InRh2Fe (No. 123) by DFT-HSE06 => average DOS within approximately ±0.2 eV of the Fermi level 0.164 states/eV per atom, electron spin polarization in an energy window around E_F 54.24 %, G_Hill 82.67 GPa, E_Hill 216.3 GPa, elastic modulus C11 278.4 GPa, elastic modulus C12 136.5 GPa
ReVP2 (No. 164) by HSEsol => average DOS within approximately ±0.2 eV of the Fermi level 0.376 states/eV per atom, Fermi velocity averaged over the Fermi surface 5.705 10⁵ m/s
Ni2LaAlAs2 (No. 164) by DFT-r2SCAN => average DOS within approximately ±0.2 eV of the Fermi level 0.107 states/eV per atom, ħω_p,ab 1.421 eV, intraband plasma frequency ω_p (E ∥ c) 1.855 eV, product of resistivity and electron mean free path, averaged over directions 86.35 10⁻¹⁶ Ω m², resistivity–mean free path product in the basal plane 104.3 10⁻¹⁶ Ω m², (ρλ)_c 64.21 10⁻¹⁶ Ω m²
eta-Sn4Au (No. 68), [001] axis strained by +1.6%, remaining dimensions unchanged by rMS-RPBEl => average DOS within approximately ±0.2 eV of the Fermi level 0.440 states/eV per atom
GaAg2Sr (No. 166), uniaxial strain ∥ [1-100]: -1.6% by BLYP => average DOS within approximately ±0.2 eV of the Fermi level 0.519 states/eV per atom, Fermi velocity averaged over the Fermi surface 6.509 10⁵ m/s
MgCuZn2 (I-4m2), on the lattice of MgAgZn2 by WC => average DOS within approximately ±0.2 eV of the Fermi level 0.275 states/eV per atom, Fermi velocity averaged over the Fermi surface 10.34 10⁵ m/s
Zn2Pt4HfMg (No. 123), constrained to the MgHfRh4Zn2 lattice by r2SCAN+SOC => average DOS within approximately ±0.2 eV of the Fermi level 0.485 states/eV per atom
GaZr3 (No. 223) by MS-B86bl => average DOS within approximately ±0.2 eV of the Fermi level 1.068 states/eV per atom
Zn5Ga2Ag (No. 139) by DFT (LDA) (remark: doubtful) => average DOS within approximately ±0.2 eV of the Fermi level 0.284 states/eV per atom
GaLi3 (No. 225) by WC => average DOS within approximately ±0.2 eV of the Fermi level 0.396 states/eV per atom, Fermi velocity averaged over the Fermi surface 8.147 10⁵ m/s
PdB3 (No. 187) by WC => average DOS within approximately ±0.2 eV of the Fermi level 0.313 states/eV per atom, Fermi velocity averaged over the Fermi surface 5.456 10⁵ m/s
Ga3AuCa2 (No. 8) by DFT-PBEsol => average DOS within approximately ±0.2 eV of the Fermi level 0.423 states/eV per atom, G_Hill 36.95 GPa, E_Hill 92.89 GPa, ħω_p (directional average) 3.926 eV, product of resistivity and electron mean free path, averaged over directions 19.11 10⁻¹⁶ Ω m², Poisson's ratio (Hill) 0.257
Al6Ga2Co (No. 189) by WC => average DOS within approximately ±0.2 eV of the Fermi level 0.265 states/eV per atom
Zn3Ag (Cmmm) by DFT-HSE06 => average DOS within approximately ±0.2 eV of the Fermi level 0.212 states/eV per atom, Fermi velocity averaged over the Fermi surface 12.30 10⁵ m/s
NiIr2Ba (No. 160) by HISS => average DOS within approximately ±0.2 eV of the Fermi level 0.465 states/eV per atom, Fermi velocity averaged over the Fermi surface 1.193 10⁵ m/s
Ru2CaSiGe (No. 107), constrained to the CaCo2SiGe lattice by vdW-DF-cx => average DOS within approximately ±0.2 eV of the Fermi level 0.670 states/eV per atom
gray As (R-3m), -3% uniaxial strain along [11-20] by GAM => average DOS within approximately ±0.2 eV of the Fermi level 0.114 states/eV per atom
Ba2Zn4AlGaSn2 (Amm2) by DFT-HSE06 (remark: doubtful) => average DOS within approximately ±0.2 eV of the Fermi level 0.316 states/eV per atom
Te (No. 221), pressure: 1.5 GPa by AM05 => average DOS within approximately ±0.2 eV of the Fermi level 0.540 states/eV per atom, Fermi velocity averaged over the Fermi surface 16.19 10⁵ m/s, ħω_p (directional average) 11.10 eV, product of resistivity and electron mean free path, averaged over directions 6.475 10⁻¹⁶ Ω m²
Ti (Pm-3n) by TM => average DOS within approximately ±0.2 eV of the Fermi level 2.082 states/eV per atom, electron spin polarization in an energy window around E_F -21.79 %, largest local magnetic moment (spin contribution) 0.527 μ_B
Cu2CaAs2 (No. 164), constrained to the CaMn2As2 lattice by MS-B86bl => average DOS within approximately ±0.2 eV of the Fermi level 0.734 states/eV per atom
AlTa8 (No. 139), +1% (001) biaxial strain by DFT-PBEsol => average DOS within approximately ±0.2 eV of the Fermi level 1.063 states/eV per atom, E_strain 2.203 meV/atom, mean in-plane normal stress in the tension-positive convention 1.934 GPa
TiTaB4 (No. 191) by DFT-HSE06 => average DOS within approximately ±0.2 eV of the Fermi level 0.190 states/eV per atom
GaH3 (No. 71), constrained to the AlH3 lattice by HSE06+D3(BJ) => average DOS within approximately ±0.2 eV of the Fermi level 0.043 states/eV per atom